Simulation summary

compound  system  method  remark  work function of the bare surface [eV]
clean Ir(111) single-crystal surface  ordered monolayer of the amine C8H19N (R-NH2 → RNH2*, R = octyl), 5.24 molecules per nm², 1 per cell  rev-vdW-DF2  not checked against measurements  5.79